{"compound": "Zn4SeS3", "space_group": "P-43m, #215", "system": "bismuth-for-selenium substitution, an ordered alloy", "method": "r2SCAN", "remark": "the spin is unsure; this charge state isn't settled", "μ_Bi in the PAW sphere at defect charge state q = +1 [Bohr magnetons]": 0.86, "μ_Bi in the PAW sphere at defect charge state q = 0 [Bohr magnetons]": 0.43}